{"formula": "tetragonal CuAu", "sg": "P4/mmm, no. 123", "case": "cleavage fracture on (111) planes, L1_0 structure, cleaved at an interlayer spacing of 2.23 Å, mixed Cu-Au termination on both surfaces", "xc": "r²SCAN", "remark": "not checked against measurements", "work of cleavage into two relaxed (1×1) surfaces [J/m²]": 2.23, "sum of the unrelaxed surface energies of the two cleavage faces (γ1 + γ2) [J/m²]": 2.27, "critical cleavage stress σc for rigid separation [GPa]": 16.3, "critical opening δc at peak cohesive stress [Å]": 0.45, "ideal work of separation per severed bond (no relaxation) [eV]": 0.31}
{"formula": "grain-boundary Cu in bcc W, S3 (112)[1-10] symmetric tilt boundary", "case": "one solute per 0.74 nm² of boundary area", "xc": "RPBE", "remark": "only its sign in r2SCAN was checked against measurements", "Rice-Wang change in work of separation per solute atom, solute at its most stable site on either fracture surface (negative if embrittling) [eV]": -1.32}
{"formula": "wurtzite ZnO", "sg": "P63mc", "case": "Ag on Zn's site next to N on O's site, charge -1, C3v symmetry", "xc": "HSE06 at r2SCAN's lattice", "average N–Zn bond length over 3 bonds to the defect N [Å]": 1.922}
{"formula": "Si(100)-(2×1), with one Cl on each dimer atom", "case": "etch step (*Si)2(*SiCl)CCl + HCl(g) → (*Si)2CHCl + *SiCl2 (HCl breaking the C-Si dimer bond; C in place of the reacting Si atom), 1.18 nm² cell", "xc": "RPBE//r2SCAN+rVV10", "remark": "not checked against measurements", "energy of adsorption before reaction (negative = favourable) [eV]": 0.05, "E_rxn (product minus isolated reactants) [eV]": -0.40}
{"formula": "amorphous In-Zn oxide (In:Zn = 1:2)", "case": "O atom (of a hydroxyl; neighbours Zn at 2.00 Å (which has 5 O), In at 2.15 Å (5 O); H at 0.987 Å; 0.99 Å from the defect) at an O vacancy holding two H (charge +2; as one H on metal and a hydroxyl; the missing O was bonded to 2 In and 1 Zn; nearest metals Zn at 1.9 Å, In at 2.0 Å, In at 2.0 Å, In at 3.2 Å and Zn at 3.9 Å)", "xc": "HSE06 ΔSCF on r2SCAN geometries", "remark": "a learned potential made the glass; without the cell's charged background, about 0.2 eV higher per unit of positive charge", "O 1s core-level binding energy shift relative to the O average in the defect-free film [eV]": 0.87}
{"formula": "hydroxylated monoclinic HfO2(-111), with 2.3 terminal OH, 2.3 bridging OH and 2.3 H2O per nm²", "case": "Zr atom (in C9H17N2Zr; bonded to 2 N and 5 C, and to 2 O of the surface) of the adsorbed product of the step O-H* + ZrCp(NMe2)3 → O-Zr(C5H5)(NMe2)2* + HNMe2, coverage 0.76 per nm²", "xc": "r2SCAN+rVV10", "remark": "the product may have lower forms", "shortest Zr–N bond length [Å]": 2.08, "maximum bond distance r_max(Zr–N) [Å]": 2.10, "shortest Zr–C bond length [Å]": 2.52, "maximum bond distance r_max(Zr–C) [Å]": 2.57, "distance from Zr to the nearest surface O atom [Å]": 2.17, "d_max(Zr–O_surf) [Å]": 2.29}
{"formula": "gallium nitride (GaN)", "case": "(Be_i + Al_Ga) complex, charge +2, Cs symmetry, local vibrational mode: the 7th highest of 10 found about its light atoms, in a phonon gap", "xc": "r²SCAN", "remark": "its lab check passed, but had no case like this; further local modes may be missing", "harmonic vibrational frequency [cm⁻¹]": 450}
{"formula": "B on Si's site with added H near the interface of pseudomorphic Si0.75Ge0.25 on Si(001)", "case": "Si0.75Ge0.25 side of interface 1, d = 7.6 Å", "xc": "HISS", "remark": "one site in one model; not checked against measurements", "E_bind(H) (relative to the isolated atom, εF at the VBM of Si0.75Ge0.25, positive if exothermic) [eV]": 2.29, "energy gain on capture of a neutral H atom from vacuum (Fermi level at the centre of the Si0.75Ge0.25 gap, positive if exothermic) [eV]": 1.70, "binding energy relative to an isolated H atom with the Fermi level at the conduction band minimum of Si0.75Ge0.25 (positive = bound) [eV]": 1.12}
{"formula": "α-quartz SiO2(0001) with 9.7 geminal silanols per nm², Cl-substituted at 6.3 OH sites per nm²", "case": "one impact of a neutral 50 eV Ar atom, straight down the normal, aimed 1.52 Å off the Cl atom sitting 0.7 Å above the top and 1.33 Å off the O atom sitting 2.2 Å below the top, slab at 0 K, at the point of strongest force on the projectile", "xc": "r2SCAN molecular dynamics", "remark": "one trajectory, not a mean", "force F exerted on the projectile [eV/Å]": 23.9, "d(projectile–nearest O) [Å]": 1.65, "height of the topmost host atom minus that of the projectile [Å]": 1.49}
{"formula": "Si–Ge bond scission in aqueous Si(GeH3)2(OH)-GeH3, a molecular model of SiGe, by H2O with the aid of NH3", "case": "3 extra explicit H2O, [etchant] = 1 M, direct route, no adduct", "xc": "r2SCAN-D4/SMD//B3LYP-D4", "remark": "this method missed its lab check", "Gibbs free energy of association of the separated reactants into the reactant complex at 25 °C [kJ/mol]": 3.5, "ΔG_TS1 vs. isolated reactants (Si-O forms, Si-Ge breaks, H transfer, 25 °C) [kJ/mol]": 44.4, "ΔG of the intermediate vs. separated reactants (bond broken, new group bound to the center, 25 °C) [kJ/mol]": 13.3, "ΔG of TS2 vs. separated reactants (H transfer, 25 °C) [kJ/mol]": 14.0, "ΔG(separated reactants → product complex) at 25 °C [kJ/mol]": -65.3}
{"formula": "gaseous Mo(OMe)", "case": "name: methoxomolybdenum", "xc": "binary-encounter-Bethe (BEB) theory on G0W0 levels//ωB97X-D3(BJ)", "remark": "not checked against measurements", "total electron-impact ionization cross section Q_ion(8 eV) [Å²]": 0.133, "total electron-impact ionization cross section Q_ion(10 eV) [Å²]": 0.989, "total electron-impact ionization cross section Q_ion(12 eV) [Å²]": 2.14, "total electron-impact ionization cross section Q_ion(15 eV) [Å²]": 3.74, "total electron-impact ionization cross section Q_ion(20 eV) [Å²]": 6.29, "total electron-impact ionization cross section Q_ion(30 eV) [Å²]": 9.38}
{"formula": "monoclinic IGZO (InGaZnO4)", "sg": "P2/m, no. 10", "case": "(Zn_Ga + Li_Zn) complex, Ga and Zn ordered in rows, charge +1, spin 3/2, about C1 symmetry, nucleus: O with 1 Ga at 1.93 Å and 2 Zn at 2.06 to 2.08 Å, 5.87 Å from the atom with the most spin", "xc": "HSE06", "l = 1 component of the spin population in the atom's PAW sphere [electrons]": 0.616}
{"formula": "a Si vacancy near the interface of HfO2 on Si(001)", "case": "1.6 Å into the Si from interface 2, the lower (001) face of Si against HfO2, at a site bonded to 4 Si", "xc": "HSE06", "remark": "one site in one model; a metastable level; a nearby site is lower; a lower state of another sort isn't counted; includes a wider rearrangement of the stack; not converged with the cell's size; a charge may be bound only by the small cell; this method missed its lab check; includes rebonding", "vertical (Franck–Condon) transition level from charge state 0 to -1, above EV of Si [eV]": 1.09, "reorganisation energy released in charge state -1 after vertical charge transition from 0 [eV]": 0.72, "ΔQ (0/-1) [amu^½ Å]": 22.1}
{"formula": "clean (001)-oriented C54 TiSi2 surface", "case": "surface Si atom (bonded to 4 Ti, and to Si of the adsorbate; 0.1 Å above the adsorbate-free surface's top heavy atom) beside reacted SiMe3(OMe) (split into C3H9Si (on Si and Ti) and CH3O (on Ti)), 0.64 nm⁻² coverage", "xc": "r2SCAN ΔSCF on r2SCAN+rVV10 geometries", "remark": "its lab check passed, but had no case like this; the thin slab distorts; the surface is metastable, as it has a lower form; other products may be lower", "Si 2p3/2 core-level binding energy relative to EF (calibrated against one experimental peak) [eV]": 99.14, "ΔBE(Si 2p3/2) vs. the substrate peak [eV]": 0.17, "Si 2p3/2 initial-state shift vs. the substrate line [eV]": 0.30, "final-state contribution to the Si 2p3/2 core-level shift relative to the substrate peak [eV]": -0.13}
{"formula": "β-Si3N4(0001) with respective NH2 and NH surface densities of 6.0 and 6.0 nm⁻²", "case": "reaction N-H* + ScCp3 → N-Sc(C5H5)2* + CpH (first ligand exchange), calculated in a cell of 1.50 square nanometers", "xc": "r2SCAN+rVV10", "remark": "a ligand has slipped in that state", "ZPE contribution to the adsorption energy of the intact reactant [eV]": -0.01}
{"formula": "indium phosphide (InP)", "case": "Mn_In, net charge: -1, number of unpaired electrons: 5", "xc": "PBEsol (partly with r2SCAN force constants) + T-matrix", "remark": "not checked against measurements; the defect's scattering is probably a little low; a charged defect's resonance can depend on the cell's size; leaves out scattering by the defect's spin or reorientation; the change in the bonds probably reaches beyond the atoms calculated", "frequency of the lowest phonon-scattering resonance, sharp or broad, determined from scattering phase shifts [THz]": 2.7}
{"formula": "an intermediate of the gas-phase ligand exchange Ni(EtCp)2 + Al(CH3)3 → Ni(EtCp)(CH3) + Al(EtCp)(CH3)2", "case": "triplet, with both the old and the new bonds", "xc": "ωB97M-V//ωB97X-D3(BJ)", "remark": "not checked against measurements", "H − H(separated reactants) at 298 K [kJ/mol]": 10.2}
{"formula": "perovskite SrZrO3 with 1 In substituting for Zr and 1 H interstitial per 8 formula units", "case": "most favorable arrangement found, cell and ions relaxed, space group P1, referred to pseudo-cubic axes a ≤ b ≤ c", "xc": "LDA", "remark": "the same calculation in PBEsol on the r2SCAN+rVV10 structure missed its lab check", "high-frequency dielectric constant along a": 4.58, "ion-clamped dielectric constant along b": 4.58, "high-frequency dielectric constant along c": 4.51}
{"formula": "hexagonal niobium disilicide (NbSi2)", "sg": "P6222, no. 180", "case": "Mo_i", "xc": "r²SCAN", "net Bader charge of molybdenum [e]": -0.14, "atomic magnetic moment of molybdenum [μB]": 0, "defect relaxation volume [Å3]": 20.0, "d_min(Mo-Si) [Å]": 2.34, "d_min(Mo-Nb) [Å]": 2.56}
{"formula": "the reaction Al(iPr-amd)Cl2* → AlCl2* + iPr-amd* on Al-terminated Ni2Al3(10-11)", "case": "iPr-amd: N,N'-diisopropylacetamidinate", "xc": "RPBE//rev-vdW-DF2", "remark": "this method puts whole depositions too far uphill", "ΔE_rxn (species adsorbed separately) [eV]": -1.21}
{"formula": "ZrO2:La,H (P21/c monoclinic) with 3.12% cation-site La and 1.56% anion-site H", "case": "unstressed, disorder represented by a single Zr31LaO63H quasirandom cell", "xc": "PBEsol", "remark": "not checked against measurements", "energy above the polar orthorhombic phase (Pca2_1) [meV per formula unit]": -38.9}
{"formula": "3C-silicon carbide", "case": "(C_Si + C_Si) complex, 3C polytype, charge +1, spin 1/2, about Cs symmetry, nucleus: C with 4 C at 1.57 to 1.67 Å, part of the defect, 1.57 Å from the atom with the most spin", "xc": "HSE06", "isotropic HFCC for ¹³C [MHz]": -24.7, "dipolar part of the ¹³C hyperfine interaction, (A∥ − A_iso)/2 [MHz]": 0.68, "Voronoi atomic spin population ρ [electrons]": -0.009, "integrated s spin density inside the atomic PAW sphere [electrons]": -0.004, "l = 1 component of the spin population in the atom's PAW sphere [electrons]": -0.015}
{"formula": "rhombohedral ordered PbZr0.5Ti0.5O3", "sg": "R3m, no. 160", "case": "Cu_Ti, chemical potentials referenced to the elemental phases", "xc": "HSE06", "remark": "a hybrid suits this metal reservoir poorly; not checked against measurements", "formation energy (EF = Eg/2) [eV]": 7.77, "stable charge state q at midgap EF [e]": -2, "E_f(q = +1, EF = E_VBM) [eV]": 10.29, "E_f(q = -1, EF = E_VBM) [eV]": 10.87, "E_f(q = -2, EF = E_VBM) [eV]": 11.69, "E_f(q = -3, EF = E_VBM) [eV]": 14.30}
{"formula": "the gas-phase protolysis Pt(MeCp)(CH3)3 + CH3SH → Pt(CH3S)(MeCp)(CH3)2 + CH4", "xc": "PW6B95-D3(BJ)//ωB97X-D3(BJ)", "remark": "the same calculation in ωB97M-V missed its lab check on transition metals' reaction enthalpies", "ΔrH(298 K) [kJ/mol]": -79.2}
{"formula": "oxidative attack of H2O2 on the Si–Si bond of SiF3–SiH2F (a cluster representing silicon) in water", "case": "3 more waters included explicitly, 1 mol dm⁻³ etchant, oxidation proceeds stepwise", "xc": "r2SCAN-D4/SMD//B3LYP-D4", "remark": "this method missed its lab check", "ΔG(separated reactants → product complex) at 25 °C [kJ/mol]": -569.5}
{"formula": "SiIN(C(CH3)(NCH3))(CH3) adsorbed on Ni/Si-terminated NiSi(010) (axes b < a < c)", "xc": "rev-vdW-DF2", "nitrogen–silicon bond length in the adsorbate [Å]": 1.76, "silicon–iodine bond length in the adsorbate [Å]": 2.55}
{"formula": "cubic ScAl", "sg": "Pm-3m, no. 221", "case": "B_i, most stable position, B coordination: 2 Al + 4 Sc, B precursor: B2H6, by-product: H2", "xc": "r2SCAN+rVV10 on rescaled r2SCAN geometries", "remark": "not checked against measurements", "solution energy without ZPE correction [eV]": 1.02, "impurity solution energy after r2SCAN zero-point correction [eV]": 0.70}
{"formula": "inward diffusion of O at the Sc-terminated ScSi(010) surface", "case": "axes c < a < b, 1.7 O atoms/nm², from its most stable site on the surface to that up to 2.15 Å deep", "xc": "r2SCAN+rVV10 on rescaled rev-vdW-DF2 geometries", "remark": "not checked against measurements; run without spin, though it may be magnetic", "zero-point-exclusive overall barrier height [eV]": 2.29}
{"formula": "cubic ruthenium aluminide (RuAl)", "sg": "Pm-3m, no. 221", "case": "Hf_Al, rich limits from the elemental reference phases or the onset of spontaneous vacancy formation, neglecting secondary compound phases", "xc": "optB86b-vdW on r2SCAN geometries", "remark": "not checked against measurements", "heat of solution of bulk hafnium at the Ru-rich limit [eV]": -1.58, "heat of solution of bulk hafnium at the Al-rich limit [eV]": -0.32}
{"formula": "cubic OsAl", "sg": "Pm-3m, no. 221", "case": "vacancy-assisted Ca migration, substitutional on the Os site, paired with V_Os", "xc": "optB86b-vdW on r2SCAN geometries", "remark": "not checked against measurements", "vacancy–solute binding energy, positive for attraction [eV]": 0.35}
{"formula": "Ta4N3", "sg": "I4/mmm", "case": "interstitial V, vacancy-ordered rock-salt structure", "xc": "RPBE on r2SCAN geometries", "remark": "not checked against measurements", "dissolution energy of V, referenced to bulk V [eV]": 5.99}
{"formula": "Au(111) + 3.4 O/nm² (adsorbed on the bare surface)", "case": "reaction O(g) → O(surface), simulation cell with a 0.87 nm² cross-section parallel to the surface", "xc": "rev-vdW-DF2//r2SCAN+rVV10", "remark": "r2SCAN+rVV10 missed its lab check; a rebuilt layer, which a real surface needn't reach", "mean differential reaction energy over the range from zero to this coverage [eV]": -3.19}